Calculations on ordered GeSe$_{0.5}$S$_{1.5}$ (C2) with DFT-PBE (remark: doubtful) yield a harmonic average of the effective mass of holes over crystal directions of 0.560 m0.

With DFT-PBEsol, we obtain for ordered K$_{0.5}$Na$_{2.5}$Sb (P3m1) a harmonic average of the effective mass of holes over crystal directions of 0.651 m0 and an excess enthalpy over a mechanical mixture of P63/mmc Na$_3$Sb and P63/mmc K$_3$Sb of 5.666 meV/atom.

With DFT-PBE, we obtain for BaScAlB$_2$O$_7$ (R3) (remark: doubtful) a harmonic average of the effective mass of holes over crystal directions of 8.457 m0.

With r2SCAN+D3(BJ), we obtain for a freestanding sheet of 2H-WSSe (2-layer) a harmonic average of the effective mass of holes over crystal directions of 1.153 m0.

With DFT-PBEsol, we obtain for Mg3CdH5F3 (Amm2) a harmonic average of the effective mass of holes over crystal directions of 0.961 m0 and an excess enthalpy over a mechanical mixture of Cmmm Mg$_3$CdF$_8$ and Cmmm Mg$_3$CdH$_8$ of -38.83 meV/atom.

Calculations on a sheet of orthorhombic GeS (Pnma) (2 layers) with rev-vdW-DF2 yield a harmonic average of the effective mass of holes over crystal directions of 1.381 m0.

With vdW-DF-cx, we obtain for a freestanding sheet of ordered GeSe$_{0.5}$Te$_{0.5}$ (P2$_1$/m) (1-layer-thick film) a harmonic average of the effective mass of holes over crystal directions of 0.114 m0.

Calculations on Y$_2$LuScO$_6$ (R3) with DFT-PBEsol (remark: doubtful) yield a harmonic average of the effective mass of holes over crystal directions of 1.750 m0.